Calculated properties

chalcopyrite AgInSe2 in I-42d | PET-OMAD-S (machine-learned potential) | lowest optical phonon at the zone centre (negative if imaginary) 23.46 cm⁻¹